Computed values

r2SCAN+rVV10 predicts that triclinic K2SbAsF10 (space group No. 1) has a mass per unit volume of 3.53 g cm⁻³, an energy above the convex hull of competing phases of 25 meV atom⁻¹ and a crystal binding energy relative to isolated atoms of 3.89 eV per atom.